Relaxed structures from a DFT study of these cases:
- trihydrido(trimethylamine)aluminium adsorbed on a full inhibitor layer of butanethiol (bound by BuSH → C4H9S* + ½ H2; 5.6 per nm²) on bare TiN(100)
- the reaction [C4H9S]* + AlH3(NMe3) → H* + [C4H9S]AlH2(NMe3) (AlH3(NMe3) = trihydrido(trimethylamine)aluminium) at a full inhibitor layer of butanethiol (bound by BuSH → C4H9S* + ½ H2; 5.6 per nm²) on bare TiN(100)
- the reaction AlH3(NMe3) → AlH3* + NMe3* (AlH3(NMe3) = trihydrido(trimethylamine)aluminium) at a full inhibitor layer of butanethiol (bound by BuSH → C4H9S* + ½ H2; 5.6 per nm²) on bare TiN(100)
- trihydrido(trimethylamine)aluminium adsorbed on a full inhibitor layer of butanethiol (bound by BuSH → C4H9S* + ½ H2; 5.6 per nm²), less one molecule per cell, on bare TiN(100)
- the reaction [C4H9S]* + AlH3(NMe3) → H* + [C4H9S]AlH2(NMe3) (AlH3(NMe3) = trihydrido(trimethylamine)aluminium) at a full inhibitor layer of butanethiol (bound by BuSH → C4H9S* + ½ H2; 5.6 per nm²), less one molecule per cell, on bare TiN(100)

They can include metastable forms and reference structures, such as a clean host or a free molecule. Learned potentials proposed many of the starting structures, and made any amorphous part.

A slab (AlC43H102N81S10Ti80), relaxed in r2SCAN+rVV10 with the first 80 atoms held:
317
Lattice="13.3585 0 0 0 13.3585 0 0 0 32.5" pbc="T T F"
N 0 0 6
N 6.679 0 6
Ti 4.676 0.668 6
Ti 11.355 0.668 6
N 2.672 1.336 6
N 9.351 1.336 6
Ti 0.668 2.004 6
Ti 7.347 2.004 6
N 5.343 2.672 6
N 12.023 2.672 6
Ti 3.34 3.34 6
Ti 10.019 3.34 6
N 1.336 4.008 6
N 8.015 4.008 6
Ti 6.011 4.676 6
Ti 12.691 4.676 6
N 4.008 5.343 6
N 10.687 5.343 6
Ti 2.004 6.011 6
Ti 8.683 6.011 6
N 0 6.679 6
N 6.679 6.679 6
Ti 4.676 7.347 6
Ti 11.355 7.347 6
N 2.672 8.015 6
N 9.351 8.015 6
Ti 0.668 8.683 6
Ti 7.347 8.683 6
N 5.343 9.351 6
N 12.023 9.351 6
Ti 3.34 10.019 6
Ti 10.019 10.019 6
N 1.336 10.687 6
N 8.015 10.687 6
Ti 6.011 11.355 6
Ti 12.691 11.355 6
N 4.008 12.023 6
N 10.687 12.023 6
Ti 2.004 12.691 6
Ti 8.683 12.691 6
Ti 0 0 8.112
Ti 6.679 0 8.112
N 4.676 0.668 8.112
N 11.355 0.668 8.112
Ti 2.672 1.336 8.112
Ti 9.351 1.336 8.112
N 0.668 2.004 8.112
N 7.347 2.004 8.112
Ti 5.343 2.672 8.112
Ti 12.023 2.672 8.112
N 3.34 3.34 8.112
N 10.019 3.34 8.112
Ti 1.336 4.008 8.112
Ti 8.015 4.008 8.112
N 6.011 4.676 8.112
N 12.691 4.676 8.112
Ti 4.008 5.343 8.112
Ti 10.687 5.343 8.112
N 2.004 6.011 8.112
N 8.683 6.011 8.112
Ti 0 6.679 8.112
Ti 6.679 6.679 8.112
N 4.676 7.347 8.112
N 11.355 7.347 8.112
Ti 2.672 8.015 8.112
Ti 9.351 8.015 8.112
N 0.668 8.683 8.112
N 7.347 8.683 8.112
Ti 5.343 9.351 8.112
Ti 12.023 9.351 8.112
N 3.34 10.019 8.112
N 10.019 10.019 8.112
Ti 1.336 10.687 8.112
Ti 8.015 10.687 8.112
N 6.011 11.355 8.112
N 12.691 11.355 8.112
Ti 4.008 12.023 8.112
Ti 10.687 12.023 8.112
N 2.004 12.691 8.112
N 8.683 12.691 8.112
Ti 4.662 0.661 10.236
Ti 11.367 0.673 10.223
Ti 0.655 1.997 10.235
Ti 7.359 2.01 10.224
Ti 3.352 3.345 10.224
Ti 10.005 3.333 10.236
Ti 5.998 4.668 10.236
Ti 12.703 4.681 10.223
Ti 1.991 6.004 10.235
Ti 8.695 6.017 10.224
Ti 11.341 7.34 10.236
Ti 4.688 7.353 10.224
Ti 0.68 8.689 10.223
Ti 7.334 8.676 10.236
Ti 3.326 10.012 10.236
Ti 10.031 10.024 10.224
Ti 12.677 11.348 10.236
Ti 6.023 11.36 10.224
Ti 2.016 12.696 10.223
Ti 8.67 12.683 10.236
N 6.673 0.008 10.266
N 2.666 1.344 10.266
N 9.355 1.326 10.268
N 5.347 2.661 10.269
N 12.016 2.68 10.265
N 1.34 3.997 10.268
N 8.009 4.016 10.266
N 10.69 5.333 10.269
N 4.001 5.351 10.266
N 6.683 6.669 10.269
N 13.352 6.687 10.265
N 2.676 8.005 10.268
N 9.345 8.023 10.266
N 12.026 9.341 10.268
N 5.337 9.359 10.266
N 1.33 10.695 10.265
N 8.019 10.677 10.269
N 4.011 12.012 10.269
N 10.681 12.031 10.266
N 0.004 13.348 10.268
N 4.608 0.636 12.292
N 11.414 0.698 12.256
N 0.6 1.972 12.292
N 7.406 2.034 12.258
N 9.951 3.308 12.292
N 3.398 3.369 12.258
N 5.943 4.643 12.291
N 12.75 4.706 12.256
N 1.936 5.979 12.292
N 8.741 6.041 12.259
N 11.288 7.315 12.293
N 4.734 7.377 12.257
N 0.728 8.713 12.254
N 7.279 8.651 12.292
N 3.272 9.987 12.292
N 10.078 10.049 12.258
N 12.623 11.323 12.293
N 6.07 11.385 12.257
N 2.063 12.72 12.256
N 8.616 12.659 12.293
Ti 6.671 0.023 12.375
Ti 9.365 1.313 12.37
Ti 2.663 1.359 12.374
Ti 5.358 2.648 12.371
Ti 12.015 2.694 12.372
Ti 1.35 3.985 12.37
Ti 8.006 4.031 12.375
Ti 10.701 5.32 12.37
Ti 3.999 5.366 12.374
Ti 6.694 6.656 12.372
Ti 13.35 6.702 12.373
Ti 2.686 7.992 12.37
Ti 9.343 8.037 12.375
Ti 12.037 9.328 12.37
Ti 5.335 9.374 12.374
Ti 1.328 10.71 12.373
Ti 8.03 10.663 12.371
Ti 4.022 11.999 12.37
Ti 10.678 12.046 12.373
Ti 0.015 13.335 12.37
S 10.277 0.084 14.513
S 6.265 1.414 14.515
S 2.255 2.753 14.514
S 11.614 4.084 14.509
S 7.592 5.42 14.516
S 3.596 6.759 14.512
S 12.956 8.099 14.51
S 8.938 9.426 14.515
S 4.933 10.764 14.513
S 0.926 12.105 14.513
H 4.082 0.601 15.155
H 0.071 1.939 15.154
H 9.43 3.271 15.153
H 5.406 4.61 15.157
H 1.417 5.94 15.164
H 10.776 7.289 15.164
H 6.756 8.61 15.159
H 2.752 9.946 15.16
H 12.103 11.291 15.161
H 8.094 12.632 15.155
C 5.035 0.745 15.676
C 1.024 2.086 15.676
C 10.383 3.421 15.673
C 6.36 4.751 15.678
C 2.372 6.087 15.68
C 11.732 7.434 15.68
C 7.71 8.754 15.678
C 3.706 10.092 15.678
C 13.058 11.437 15.679
C 9.048 12.773 15.674
H 1.381 1.099 15.979
H 10.739 2.436 15.985
H 6.714 3.761 15.974
H 2.733 5.1 15.979
H 12.088 6.447 15.983
H 8.066 7.765 15.977
H 4.065 9.105 15.978
H 0.056 10.45 15.981
H 9.402 11.784 15.973
H 5.39 13.114 15.975
H 0.425 3.953 16.547
H 9.813 5.308 16.511
H 11.15 9.307 16.548
H 8.459 1.281 16.56
H 4.443 2.611 16.555
H 5.759 6.611 16.562
H 1.783 7.954 16.558
H 7.119 10.62 16.556
H 3.115 11.959 16.554
H 12.467 13.305 16.552
C 8.879 0.323 16.883
C 4.863 1.655 16.883
C 0.852 3.001 16.879
C 10.215 4.352 16.862
C 6.194 5.66 16.886
C 2.208 7 16.886
C 11.569 8.353 16.881
C 7.544 9.666 16.884
C 3.539 11.006 16.883
C 12.891 12.352 16.882
H 9.866 0.538 17.311
H 5.848 1.873 17.313
H 1.839 3.225 17.3
H 11.202 4.564 17.292
H 7.184 5.889 17.298
H 3.198 7.219 17.304
H 12.558 8.57 17.302
H 8.534 9.887 17.301
H 4.528 11.228 17.302
H 0.521 12.573 17.302
H 2.992 0.811 17.523
H 12.345 2.162 17.542
H 8.322 3.566 17.515
H 9.696 7.532 17.539
H 1.672 10.172 17.549
H 11.022 11.523 17.549
H 6.998 12.865 17.53
H 4.34 4.808 17.569
H 0.342 6.166 17.555
H 5.679 8.832 17.556
C 9.307 3.783 17.945
C 3.974 1.037 17.957
C 13.333 2.385 17.962
C 5.332 5.036 17.979
C 1.333 6.383 17.971
C 10.685 7.743 17.962
C 6.67 9.05 17.97
C 2.663 10.39 17.967
C 12.013 11.738 17.966
C 7.992 13.057 17.952
H 8.397 12.077 18.227
H 4.397 0.074 18.26
H 0.4 1.421 18.262
H 9.706 2.82 18.285
H 5.765 4.075 18.278
H 1.755 5.417 18.266
H 11.098 6.772 18.256
H 7.091 8.084 18.267
H 3.084 9.424 18.264
H 12.431 10.771 18.262
H 8.805 5.709 18.813
H 11.44 0.236 18.943
H 3.369 2.89 18.919
H 12.748 4.242 18.931
H 0.761 8.241 18.946
H 10.114 9.597 18.941
H 6.094 10.906 18.945
H 2.088 12.248 18.94
H 7.462 1.549 18.98
H 4.756 6.891 18.96
C 9.151 4.723 19.132
C 7.86 0.556 19.203
C 3.808 1.924 19.183
C 13.181 3.272 19.19
C 5.192 5.919 19.211
C 1.191 7.269 19.202
C 10.539 8.623 19.196
C 6.529 9.936 19.201
C 2.518 11.276 19.197
C 11.871 12.622 19.198
H 10.104 4.867 19.649
H 8.835 0.689 19.682
H 4.769 2.126 19.662
H 0.791 3.46 19.661
H 6.164 6.102 19.675
H 2.164 7.452 19.666
H 11.509 8.801 19.667
H 7.504 10.125 19.66
H 3.49 11.462 19.662
H 12.843 12.806 19.663
H 8.422 4.34 19.849
H 7.188 0.088 19.929
H 3.156 1.455 19.925
H 12.532 2.805 19.936
H 9.886 8.157 19.938
H 1.873 10.811 19.946
H 11.225 12.153 19.945
H 4.551 5.448 19.961
H 0.546 6.805 19.951
H 5.89 9.469 19.954
H 6.548 3.235 20.864
H 9.168 2.53 21.272
H 7.504 1.036 22.125
H 9.697 3.921 22.234
C 9.389 2.878 22.28
Al 6.695 3.926 22.302
H 7.403 5.365 22.338
H 10.194 2.273 22.71
C 7.718 1.364 23.141
N 8.169 2.77 23.106
H 5.513 3.661 23.353
H 8.494 0.726 23.576
H 6.81 1.296 23.738
H 8.771 4.279 24.436
C 8.454 3.238 24.476
H 9.244 2.631 24.93
H 7.546 3.165 25.073

A slab (AlC43H102N81S10Ti80), relaxed in r2SCAN+rVV10 with the first 80 atoms held:
317
Lattice="13.3585 0 0 0 13.3585 0 0 0 32.5" pbc="T T F"
N 0 0 6
N 6.679 0 6
Ti 4.676 0.668 6
Ti 11.355 0.668 6
N 2.672 1.336 6
N 9.351 1.336 6
Ti 0.668 2.004 6
Ti 7.347 2.004 6
N 5.343 2.672 6
N 12.023 2.672 6
Ti 3.34 3.34 6
Ti 10.019 3.34 6
N 1.336 4.008 6
N 8.015 4.008 6
Ti 6.011 4.676 6
Ti 12.691 4.676 6
N 4.008 5.343 6
N 10.687 5.343 6
Ti 2.004 6.011 6
Ti 8.683 6.011 6
N 0 6.679 6
N 6.679 6.679 6
Ti 4.676 7.347 6
Ti 11.355 7.347 6
N 2.672 8.015 6
N 9.351 8.015 6
Ti 0.668 8.683 6
Ti 7.347 8.683 6
N 5.343 9.351 6
N 12.023 9.351 6
Ti 3.34 10.019 6
Ti 10.019 10.019 6
N 1.336 10.687 6
N 8.015 10.687 6
Ti 6.011 11.355 6
Ti 12.691 11.355 6
N 4.008 12.023 6
N 10.687 12.023 6
Ti 2.004 12.691 6
Ti 8.683 12.691 6
Ti 0 0 8.112
Ti 6.679 0 8.112
N 4.676 0.668 8.112
N 11.355 0.668 8.112
Ti 2.672 1.336 8.112
Ti 9.351 1.336 8.112
N 0.668 2.004 8.112
N 7.347 2.004 8.112
Ti 5.343 2.672 8.112
Ti 12.023 2.672 8.112
N 3.34 3.34 8.112
N 10.019 3.34 8.112
Ti 1.336 4.008 8.112
Ti 8.015 4.008 8.112
N 6.011 4.676 8.112
N 12.691 4.676 8.112
Ti 4.008 5.343 8.112
Ti 10.687 5.343 8.112
N 2.004 6.011 8.112
N 8.683 6.011 8.112
Ti 0 6.679 8.112
Ti 6.679 6.679 8.112
N 4.676 7.347 8.112
N 11.355 7.347 8.112
Ti 2.672 8.015 8.112
Ti 9.351 8.015 8.112
N 0.668 8.683 8.112
N 7.347 8.683 8.112
Ti 5.343 9.351 8.112
Ti 12.023 9.351 8.112
N 3.34 10.019 8.112
N 10.019 10.019 8.112
Ti 1.336 10.687 8.112
Ti 8.015 10.687 8.112
N 6.011 11.355 8.112
N 12.691 11.355 8.112
Ti 4.008 12.023 8.112
Ti 10.687 12.023 8.112
N 2.004 12.691 8.112
N 8.683 12.691 8.112
Ti 4.662 0.661 10.235
Ti 11.366 0.674 10.224
Ti 0.655 1.997 10.235
Ti 7.358 2.01 10.224
Ti 3.351 3.345 10.224
Ti 10.006 3.333 10.235
Ti 5.999 4.669 10.235
Ti 12.701 4.681 10.225
Ti 1.991 6.005 10.236
Ti 8.694 6.017 10.225
Ti 11.342 7.341 10.236
Ti 4.686 7.353 10.224
Ti 0.679 8.689 10.225
Ti 7.334 8.676 10.235
Ti 3.326 10.012 10.236
Ti 10.03 10.024 10.224
Ti 12.678 11.348 10.235
Ti 6.022 11.36 10.224
Ti 2.014 12.696 10.225
Ti 8.67 12.684 10.235
N 6.673 0.008 10.266
N 2.665 1.344 10.266
N 9.354 1.327 10.268
N 5.347 2.663 10.268
N 12.017 2.68 10.266
N 1.339 3.999 10.268
N 8.009 4.015 10.266
N 10.69 5.334 10.269
N 4.002 5.351 10.266
N 6.682 6.67 10.268
N 13.352 6.687 10.266
N 2.675 8.006 10.268
N 9.345 8.023 10.266
N 12.026 9.342 10.268
N 5.337 9.359 10.266
N 1.33 10.695 10.267
N 8.018 10.677 10.268
N 4.01 12.013 10.268
N 10.681 12.03 10.266
N 0.003 13.349 10.268
N 4.607 0.636 12.291
N 11.414 0.698 12.259
N 0.6 1.973 12.293
N 7.406 2.034 12.26
N 9.952 3.308 12.293
N 3.398 3.37 12.257
N 5.944 4.644 12.293
N 12.749 4.706 12.26
N 1.937 5.98 12.294
N 8.741 6.041 12.259
N 11.288 7.316 12.294
N 4.734 7.377 12.258
N 0.726 8.713 12.26
N 7.28 8.651 12.293
N 3.272 9.988 12.293
N 10.077 10.049 12.26
N 12.623 11.323 12.293
N 6.069 11.385 12.259
N 2.061 12.72 12.261
N 8.615 12.659 12.291
Ti 6.669 0.023 12.374
Ti 9.365 1.314 12.369
Ti 2.663 1.358 12.374
Ti 5.357 2.65 12.371
Ti 12.014 2.695 12.376
Ti 1.35 3.986 12.37
Ti 8.006 4.03 12.376
Ti 10.701 5.32 12.371
Ti 3.999 5.367 12.376
Ti 6.693 6.656 12.371
Ti 13.35 6.703 12.376
Ti 2.686 7.993 12.371
Ti 9.342 8.037 12.375
Ti 12.036 9.328 12.371
Ti 5.334 9.374 12.375
Ti 1.326 10.71 12.376
Ti 8.029 10.663 12.37
Ti 4.021 12 12.371
Ti 10.678 12.045 12.373
Ti 0.014 13.337 12.371
S 10.266 0.077 14.511
S 6.255 1.418 14.513
S 2.26 2.756 14.512
S 11.609 4.083 14.52
S 7.604 5.419 14.518
S 3.599 6.761 14.517
S 12.946 8.098 14.519
S 8.935 9.423 14.517
S 4.928 10.768 14.517
S 0.914 12.108 14.522
H 8.08 12.617 15.13
H 4.066 0.623 15.162
H 0.082 1.947 15.174
H 9.43 3.271 15.179
H 5.427 4.606 15.18
H 1.422 5.949 15.178
H 10.767 7.285 15.176
H 6.755 8.606 15.167
H 2.746 9.96 15.17
H 12.088 11.304 15.174
C 5.023 0.755 15.678
C 1.041 2.09 15.686
C 10.389 3.411 15.692
C 6.385 4.748 15.692
C 2.38 6.093 15.691
C 11.724 7.43 15.691
C 7.711 8.751 15.684
C 3.702 10.102 15.686
C 13.043 11.448 15.692
C 9.028 12.762 15.66
H 1.398 1.102 15.986
H 10.745 2.422 15.987
H 6.744 3.759 15.987
H 2.739 5.106 15.991
H 12.082 6.443 15.992
H 8.069 7.764 15.983
H 4.058 9.115 15.987
H 0.039 10.461 15.998
H 9.382 11.775 15.963
H 5.371 13.121 15.973
H 8.435 1.274 16.531
H 4.447 2.623 16.565
H 0.466 3.964 16.559
H 9.808 5.279 16.574
H 5.805 6.615 16.577
H 1.8 7.965 16.566
H 11.136 9.3 16.565
H 7.123 10.62 16.558
H 3.123 11.975 16.559
H 12.467 13.327 16.553
C 8.844 0.315 16.863
C 4.87 1.666 16.887
C 0.886 3.008 16.888
C 10.232 4.323 16.899
C 6.228 5.659 16.9
C 2.22 7.009 16.895
C 11.56 8.346 16.895
C 7.545 9.665 16.888
C 3.539 11.018 16.89
C 12.877 12.37 16.891
H 9.825 0.525 17.306
H 5.862 1.883 17.3
H 1.877 3.222 17.305
H 11.223 4.541 17.314
H 7.219 5.874 17.317
H 3.21 7.223 17.316
H 12.549 8.566 17.315
H 8.534 9.883 17.309
H 4.528 11.232 17.313
H 0.506 12.581 17.319
H 1.662 10.2 17.547
H 10.992 11.562 17.54
H 6.951 12.861 17.485
H 3.005 0.838 17.566
H 12.371 2.194 17.562
H 8.363 3.498 17.576
H 4.359 4.831 17.57
H 0.347 6.185 17.558
H 9.689 7.517 17.559
H 5.673 8.841 17.553
C 7.937 13.057 17.921
C 3.999 1.051 17.977
C 0.007 2.401 17.975
C 9.356 3.713 17.989
C 5.353 5.041 17.985
C 1.338 6.397 17.977
C 10.68 7.732 17.977
C 6.664 9.053 17.971
C 2.652 10.409 17.97
C 11.979 11.771 17.968
H 8.338 12.08 18.211
H 4.419 0.081 18.266
H 0.421 1.431 18.271
H 9.774 2.742 18.282
H 5.77 4.072 18.276
H 1.754 5.428 18.273
H 11.098 6.764 18.273
H 7.079 8.084 18.267
H 3.064 9.439 18.267
H 12.386 10.802 18.277
H 11.417 0.285 18.922
H 7.394 1.56 18.918
H 12.809 4.265 18.95
H 6.097 10.911 18.948
H 2.09 12.271 18.943
H 3.444 2.907 18.963
H 8.801 5.577 18.955
H 4.793 6.895 18.975
H 0.77 8.255 18.953
H 10.107 9.588 18.953
C 7.794 0.572 19.157
C 3.87 1.932 19.213
C 13.236 3.291 19.204
C 9.221 4.602 19.217
C 5.219 5.919 19.223
C 1.196 7.281 19.209
C 10.537 8.616 19.209
C 6.524 9.938 19.203
C 2.51 11.295 19.201
C 11.828 12.667 19.192
H 8.77 0.727 19.626
H 4.845 2.109 19.676
H 0.853 3.47 19.664
H 10.196 4.785 19.68
H 6.194 6.093 19.687
H 2.169 7.461 19.676
H 11.51 8.8 19.674
H 7.498 10.118 19.668
H 3.481 11.471 19.671
H 12.795 12.839 19.674
H 7.132 0.12 19.9
H 1.858 10.834 19.946
H 11.16 12.215 19.931
H 3.226 1.468 19.963
H 12.592 2.831 19.956
H 8.571 4.151 19.97
H 4.576 5.451 19.971
H 0.548 6.819 19.957
H 9.892 8.15 19.958
H 5.878 9.474 19.952
H 9.99 2.094 20.882
H 11.47 1.512 21.692
H 7.409 2.597 21.66
C 10.59 2.158 21.789
H 8.758 0.243 21.874
H 10.904 3.191 21.931
H 10.236 13.041 22.704
C 9.356 0.332 22.779
N 9.772 1.74 22.946
Al 8.116 2.923 23.065
H 8.803 4.367 23.198
H 8.754 0.036 23.637
H 11.461 1.259 24.137
C 10.562 1.881 24.186
H 10.845 2.925 24.309
H 7.424 2.313 24.377
H 9.95 1.576 25.033

A slab (AlC43H102N81S10Ti80), relaxed in r2SCAN+rVV10 with the first 80 atoms held:
317
Lattice="13.3585 0 0 0 13.3585 0 0 0 32.5" pbc="T T F"
N 0 0 6
N 6.679 0 6
Ti 4.676 0.668 6
Ti 11.355 0.668 6
N 2.672 1.336 6
N 9.351 1.336 6
Ti 0.668 2.004 6
Ti 7.347 2.004 6
N 5.343 2.672 6
N 12.023 2.672 6
Ti 3.34 3.34 6
Ti 10.019 3.34 6
N 1.336 4.008 6
N 8.015 4.008 6
Ti 6.011 4.676 6
Ti 12.691 4.676 6
N 4.008 5.343 6
N 10.687 5.343 6
Ti 2.004 6.011 6
Ti 8.683 6.011 6
N 0 6.679 6
N 6.679 6.679 6
Ti 4.676 7.347 6
Ti 11.355 7.347 6
N 2.672 8.015 6
N 9.351 8.015 6
Ti 0.668 8.683 6
Ti 7.347 8.683 6
N 5.343 9.351 6
N 12.023 9.351 6
Ti 3.34 10.019 6
Ti 10.019 10.019 6
N 1.336 10.687 6
N 8.015 10.687 6
Ti 6.011 11.355 6
Ti 12.691 11.355 6
N 4.008 12.023 6
N 10.687 12.023 6
Ti 2.004 12.691 6
Ti 8.683 12.691 6
Ti 0 0 8.112
Ti 6.679 0 8.112
N 4.676 0.668 8.112
N 11.355 0.668 8.112
Ti 2.672 1.336 8.112
Ti 9.351 1.336 8.112
N 0.668 2.004 8.112
N 7.347 2.004 8.112
Ti 5.343 2.672 8.112
Ti 12.023 2.672 8.112
N 3.34 3.34 8.112
N 10.019 3.34 8.112
Ti 1.336 4.008 8.112
Ti 8.015 4.008 8.112
N 6.011 4.676 8.112
N 12.691 4.676 8.112
Ti 4.008 5.343 8.112
Ti 10.687 5.343 8.112
N 2.004 6.011 8.112
N 8.683 6.011 8.112
Ti 0 6.679 8.112
Ti 6.679 6.679 8.112
N 4.676 7.347 8.112
N 11.355 7.347 8.112
Ti 2.672 8.015 8.112
Ti 9.351 8.015 8.112
N 0.668 8.683 8.112
N 7.347 8.683 8.112
Ti 5.343 9.351 8.112
Ti 12.023 9.351 8.112
N 3.34 10.019 8.112
N 10.019 10.019 8.112
Ti 1.336 10.687 8.112
Ti 8.015 10.687 8.112
N 6.011 11.355 8.112
N 12.691 11.355 8.112
Ti 4.008 12.023 8.112
Ti 10.687 12.023 8.112
N 2.004 12.691 8.112
N 8.683 12.691 8.112
Ti 4.675 0.652 10.232
Ti 11.371 0.656 10.214
Ti 7.364 2.003 10.229
Ti 3.338 3.346 10.236
N 1.334 4.002 10.236
Ti 6.015 4.659 10.224
Ti 1.977 5.997 10.241
Ti 8.688 5.995 10.227
Ti 4.672 7.333 10.205
Ti 11.346 7.317 10.237
N 2.667 8.015 10.236
Ti 0.653 8.685 10.202
Ti 7.327 8.678 10.221
N 12.013 9.344 10.246
Ti 3.331 10.041 10.209
Ti 10.028 10.03 10.215
Ti 6.031 11.372 10.224
Ti 12.686 11.358 10.208
N 10.68 12.024 10.244
Ti 2.022 12.716 10.223
Ti 8.67 12.681 10.222
N 6.683 0.005 10.256
N 2.683 1.343 10.263
N 9.36 1.327 10.275
Ti 0.682 2.003 10.256
N 5.348 2.661 10.263
N 12.03 2.668 10.259
Ti 10.028 3.337 10.256
N 8.021 3.999 10.267
Ti 12.696 4.685 10.274
N 4.005 5.34 10.26
N 10.687 5.331 10.28
N 6.676 6.668 10.26
N 13.348 6.685 10.288
N 9.339 8.016 10.262
N 5.331 9.36 10.251
N 1.329 10.698 10.257
N 8.015 10.673 10.26
N 4.016 12.018 10.269
N 0.015 13.354 10.277
Ti 2.679 8.006 12.219
N 7.242 8.647 12.241
N 3.263 9.999 12.246
N 4.69 0.633 12.28
N 11.395 0.659 12.257
Ti 9.342 1.293 12.326
N 0.688 1.972 12.342
N 7.383 2.019 12.3
Ti 11.999 2.577 12.345
Ti 5.351 2.656 12.29
N 3.368 3.365 12.334
Ti 1.391 4.028 12.315
N 6.006 4.642 12.279
N 12.702 4.664 12.35
N 2.002 6.039 12.319
N 8.684 6.038 12.293
Ti 6.647 6.648 12.293
N 11.277 7.327 12.295
N 4.665 7.383 12.28
Ti 9.315 8.021 12.349
N 0.716 8.729 12.258
Ti 5.326 9.369 12.348
Ti 11.991 9.389 12.33
N 10.054 10.049 12.27
Ti 8.027 10.664 12.35
N 12.631 11.336 12.259
N 6.069 11.383 12.272
N 2.07 12.72 12.265
N 8.645 12.653 12.276
N 10.027 3.305 12.363
Ti 10.676 5.334 12.41
Ti 4.033 5.352 12.444
Ti 1.327 10.7 12.367
Ti 4.027 11.994 12.364
Ti 10.691 12.044 12.403
Ti 0.047 13.312 12.379
Ti 6.681 0.006 12.473
Ti 2.694 1.337 12.515
Ti 8.025 4.004 12.459
Ti 13.314 6.837 12.553
H 1.141 4.164 14.136
H 0.099 6.229 14.193
H 11.236 5.191 14.313
Al 12.893 4.684 14.414
S 12.71 8.49 14.513
S 8.753 9.315 14.457
S 4.876 10.634 14.495
S 1.04 11.995 14.538
S 10.549 13.03 14.621
S 6.826 0.907 14.729
S 8.176 4.928 14.704
S 4.501 6.146 14.688
S 3.192 1.933 14.784
S 12.312 2.496 14.866
H 6.558 8.396 14.943
H 2.697 9.725 15.015
H 10.483 7.773 15.113
C 7.49 8.532 15.503
C 3.67 9.74 15.523
H 12.336 11.249 15.543
H 8.553 12.061 15.529
H 1.904 6.133 15.613
C 11.452 7.769 15.611
H 4.022 8.706 15.604
H 10.094 2.041 15.659
H 7.866 7.534 15.745
H 11.717 6.723 15.755
H 9.962 11.069 15.847
C 9.597 12.096 15.85
C 0.015 11.301 15.879
C 10.899 2.682 16.022
H 1.733 3.689 16.001
H 10.547 3.716 15.98
H 4.948 4.147 15.982
H 0.361 10.278 16.029
H 5.052 13.272 16.01
H 1.432 1.057 16.117
H 3.286 4.623 16.066
C 4.296 5.013 16.099
H 2.809 13.331 16.143
C 6.126 0.034 16.174
C 2.521 1.022 16.211
H 6.674 3.815 16.232
C 7.739 4.042 16.233
H 0.628 7.185 16.224
H 6.555 12.391 16.237
H 8.258 3.083 16.269
C 1.177 6.267 16.415
N 0.246 5.114 16.458
H 6.742 10.285 16.486
C 1.049 3.931 16.81
C 7.274 9.367 16.756
H 11.132 9.551 16.763
H 3.09 11.365 16.802
C 11.385 8.503 16.941
C 3.546 10.374 16.9
H 0.42 3.064 16.957
H 13.051 13.082 17.04
H 8.249 9.68 17.129
H 9.316 0.351 17.229
H 7.716 5.939 17.222
C 0.142 12.091 17.171
C 9.733 12.7 17.233
H 5.948 1.827 17.337
H 4.041 6.745 17.318
H 4.546 10.536 17.316
C 6.401 0.834 17.44
H 11.57 1.194 17.411
C 11.345 2.261 17.421
H 11.725 4.798 17.406
C 8.117 4.938 17.402
H 9.204 5.07 17.402
C 4.557 5.781 17.384
H 5.62 6.026 17.44
H 1.702 6.349 17.373
H 12.384 8.519 17.398
H 1.198 12.262 17.39
H 7.476 1.016 17.534
C 2.974 1.643 17.527
H 2.942 2.728 17.46
H 1.711 9.411 17.484
H 10.793 12.802 17.476
C 12.647 5.348 17.565
H 12.424 6.405 17.634
H 9.37 8.146 17.61
H 5.506 8.436 17.562
H 4.02 1.405 17.701
H 12.277 2.753 17.688
H 1.592 4.143 17.731
H 10.432 6.806 17.889
C 10.384 7.897 17.926
H 3.153 8.51 17.894
C 6.535 8.638 17.869
C 2.732 9.521 17.866
H 6.999 7.659 18.025
H 8.005 11.727 18.037
H 11.816 11.159 18.146
H 9.489 10.846 18.27
C 9.057 11.852 18.298
H 1.068 1.228 18.437
H 9.411 2.052 18.351
H 10.095 3.652 18.447
C 12.866 11.373 18.361
C 10.346 2.593 18.516
H 13.093 5.033 18.514
H 13.345 10.398 18.491
H 3.04 4.919 18.644
H 4.851 13.226 18.606
C 5.899 0.17 18.721
C 2.129 1.173 18.708
C 4.119 5.094 18.672
H 4.573 4.1 18.752
H 6.553 4.472 18.791
C 7.643 4.45 18.765
H 2.33 0.112 18.893
H 7.918 3.404 18.913
H 6.452 12.604 18.898
H 6.099 10.389 19.084
C 6.554 9.401 19.187
C 2.716 10.103 19.273
H 2.356 11.134 19.262
C 10.626 8.361 19.358
H 10.597 9.45 19.438
H 7.581 9.548 19.534
H 12.52 13.155 19.544
H 11.611 8.039 19.708
H 3.721 10.111 19.699
C 12.969 12.165 19.657
C 9.185 12.414 19.704
H 8.813 0.08 19.754
H 5.506 2.028 19.767
H 7.934 6.352 19.771
H 3.939 6.904 19.846
C 6.047 1.091 19.925
C 10.876 2.309 19.914
H 2.11 3.018 19.851
H 9.297 5.249 19.925
C 8.204 5.299 19.899
C 4.444 5.935 19.9
H 2.07 9.534 19.946
C 2.357 1.962 19.99
H 5.516 6.132 19.974
H 9.879 7.956 20.043
H 6.01 8.863 19.967
H 0.649 12.317 19.952
H 10.227 12.426 20.028
H 11.091 1.25 20.055
H 7.094 1.354 20.09
H 11.801 2.863 20.099
H 3.397 1.91 20.314
H 8.618 11.82 20.425
H 12.462 11.655 20.479
H 10.152 2.603 20.678
H 5.67 0.63 20.84
H 1.735 1.581 20.802
H 4.128 5.443 20.822
H 7.832 4.975 20.873
